Computed values

With r²SCAN, we obtain for a defect pair of a substitutional B dopant and the Ni interstitial (B_Si–Ni_i) in c-silicon (q = -1, C3v) (remark: further local modes may be missing) a length of the B–Ni bond at the defect center in a supercell of 64 lattice sites with single-k-point sampling of 2.008 Å and a net μ_spin of 0 Bohr magnetons.